Calculated properties

At the TASK on r2SCAN geometries level, In2O3 (Ia-3) with Zr on 3.12% of the In sites (9.5×10²⁰ cm⁻³) (periodic array of neutral dopants, site beside 6 O, at the undoped r2SCAN lattice, site symmetry 2, no spin-orbit coupling) (remark: not checked against measurements; another form is close in energy, and other methods may prefer it) shows an electron Fermi energy (EF − Ec) with the donors replaced by host atoms and their electrons compensated by jellium of 1.119 eV.

According to LAK on r2SCAN geometries, In-doped ZnO (P63mc, 2.08% of Zn sites substituted, 8.8×10²⁰ cm⁻³) (periodic array of neutral dopants, at the undoped r2SCAN lattice, no spin-orbit coupling) (remark: not checked against measurements) has an EF − E_CBM of 1.001 eV.

According to HSE06 on r2SCAN geometries, InGaZnO4 (R3m) containing 1.4×10²¹ cm⁻³ of Ge_Zn defects (11.1% of Zn sites) (crystal with Ga and Zn in separate layers, periodic array of neutral dopants, at the undoped r2SCAN lattice, no spin-orbit coupling) (remark: not checked against measurements) has a Fermi level relative to the conduction band minimum in the rigid-band model of the undoped host with the same number of electrons of 1.896 eV and a rigid-band density of states at the Fermi level of the undoped host at the same electron concentration of 3e+21 per eV per cm³.

At the LAK on r2SCAN geometries level, bulk InP (F-43m) in which 3.12% of the phosphorus sites are occupied by sulfur (impurity density 6.1×10²⁰ cm⁻³) (periodic array of neutral dopants, at the undoped r2SCAN+rVV10 lattice, no spin-orbit coupling) (remark: not checked against measurements; the sampled k-points may miss some valleys) shows an electron Fermi energy (EF − Ec) with the donors replaced by host atoms and their electrons compensated by jellium of 0.817 eV.

At the TASK on r2SCAN geometries level, crystalline germanium (Fd-3m) with 8.1×10²⁰ cm⁻³ of bismuth impurities occupying 1.85% of the lattice sites (periodic array of neutral dopants, at the undoped r2SCAN lattice, no spin-orbit coupling, conduction band edge taken at L) (remark: not checked against measurements; the sampled k-points may miss some valleys) shows an electron Fermi energy (EF − Ec) with the donors replaced by host atoms and their electrons compensated by jellium of 0.451 eV.

According to LAK on r2SCAN geometries, SiGe (F-43m) with P on 0.926% of the Ge sites (2.2×10²⁰ cm⁻³) (ordered alloy, periodic array of neutral dopants, at the undoped r2SCAN lattice, no spin-orbit coupling) (remark: not checked against measurements) has a Fermi level relative to the conduction band minimum in the rigid-band model of the undoped host with the same number of electrons of 0.103 eV and a rigid-band density of states at the Fermi level of the undoped host at the same electron concentration of 3.3e+21 per eV per cm³.

At the HSE06 on r2SCAN geometries level, In2O3 (cubic, Ia-3) with 6.25% Ti occupancy of the In sublattice (1.9×10²¹ cm⁻³) (periodic array of neutral dopants, site beside 6 O, at the undoped r2SCAN lattice, site symmetry 2, no spin-orbit coupling) (remark: not checked against measurements; another form is close in energy, and other methods may prefer it) shows an EF − E_CBM of 1.569 eV.

According to r2SCAN, β-Ga2O3 (C2/m) with Ge on 8.33% of the Ga sites (3.2×10²¹ cm⁻³) (periodic array of neutral dopants, site beside 4 O, at the undoped r2SCAN lattice, site symmetry m, no spin-orbit coupling) (remark: not checked against measurements; another form is close in energy, and other methods may prefer it) has an electron Fermi energy (EF − Ec) with the donors replaced by host atoms and their electrons compensated by jellium of 1.909 eV.

According to HSE06 on r2SCAN geometries, InGaZnO4 (R3m) containing 1.4×10²¹ cm⁻³ of Sn_In defects (11.1% of In sites) (crystal with Ga and Zn in separate layers, periodic array of neutral dopants, at the undoped r2SCAN lattice, no spin-orbit coupling) (remark: not checked against measurements) has a Fermi level relative to the conduction band minimum in the rigid-band model of the undoped host with the same number of electrons of 1.329 eV and a rigid-band density of states at the Fermi level of the undoped host at the same electron concentration of 2e+21 per eV per cm³.

According to LAK on r2SCAN geometries, Si3Ge:Te (P-4m2, [Te] = 7.5×10²⁰ cm⁻³, 2.08% of Si sites) (ordered alloy, periodic array of neutral dopants, site beside 2 Si and 2 Ge, at the undoped r2SCAN lattice, site symmetry mm2, no spin-orbit coupling) (remark: not checked against measurements; another form is close in energy, and other methods may prefer it) has a Fermi level relative to the conduction band minimum in the rigid-band model of the undoped host with the same number of electrons of 0.499 eV and a rigid-band density of states at the Fermi level of the undoped host at the same electron concentration of 7.3e+21 per eV per cm³.

According to TASK on r2SCAN geometries, InGaZnO4 (R3m) containing 1.4×10²¹ cm⁻³ of W_Zn defects (11.1% of Zn sites) (crystal with Ga and Zn in separate layers, periodic array of neutral dopants, at the undoped r2SCAN lattice, site symmetry m, no spin-orbit coupling) (remark: not checked against measurements) has an electron Fermi energy (EF − Ec) with the donors replaced by host atoms and their electrons compensated by jellium of 1.813 eV.

According to LAK on r2SCAN geometries, the monoclinic β polymorph of Ga2O3 (C2/m) with Ga-site Hf doping (site fraction 8.33%, dopant density 3.2×10²¹/cm³) (periodic array of neutral dopants, site beside 6 O, at the undoped r2SCAN lattice, no spin-orbit coupling) (remark: not checked against measurements) has an EF − E_CBM of 1.743 eV.

At the TASK on r2SCAN geometries level, Sn-doped GaN (P63mc, 2.08% of Ga sites substituted, 9.2×10²⁰ cm⁻³) (periodic array of neutral dopants, at the undoped r2SCAN lattice, no spin-orbit coupling) (remark: not checked against measurements) shows an EF − E_CBM of 1.056 eV.

According to r2SCAN, InGaZnO4 (R3m) with Nb on 6.25% of the Ga sites (7.7×10²⁰ cm⁻³) (crystal with Ga and Zn in separate layers, periodic array of neutral dopants, at the undoped r2SCAN lattice, site symmetry m, no spin-orbit coupling) (remark: not checked against measurements; another form is close in energy, and other methods may prefer it) has an electron Fermi energy (EF − Ec) with the donors replaced by host atoms and their electrons compensated by jellium of 1.003 eV.

At the r2SCAN level, SiC (polytype 3C, space group F-43m, dopant Sb, C-site dopant occupancy 6.25%, concentration 3.0×10²¹ cm⁻³) (periodic array of neutral dopants, at the undoped r2SCAN lattice, no spin-orbit coupling) (remark: not checked against measurements) shows an electron Fermi energy (EF − Ec) with the donors replaced by host atoms and their electrons compensated by jellium of 0.963 eV.

According to r2SCAN, F-doped ZnO (P63mc, 2.08% of O sites substituted, 8.8×10²⁰ cm⁻³) (periodic array of neutral dopants, at the undoped r2SCAN lattice, no spin-orbit coupling) (remark: not checked against measurements) has an electron Fermi energy (EF − Ec) with the donors replaced by host atoms and their electrons compensated by jellium of 1.064 eV.